DFT results

With r2SCAN meta-GGA, we obtain for TiO2 (space group I41/amd) (anatase structure, in tension along [001], other stresses relaxed) a d(Ti–O) of the most stretched bond at tensile strain ε = 12.5% of 2.116 Å and a d(Ti–O) of the most stretched bond at tensile strain ε = 15% of 2.151 Å.